Simulation summary

Q: What does rev-vdW-DF2 give for BO* on Al/Ni-terminated NiAl(110)?
A: The shortest B-Ni distance (adsorbate B, surface Ni) is 2.01 Å, the shortest B-Al distance (adsorbate B, surface Al) is 2.26 Å, the shortest O-Al distance (adsorbate O, surface Al) is 1.95 Å and the B–O bond length in the adsorbate is 1.29 Å.

Task: estimate the rev-vdW-DF2 result for adsorbed BH on Ni(111).
Answer: shortest B-Ni distance (adsorbate B, surface Ni) 1.96 Å and B–H bond length in the adsorbate 1.20 Å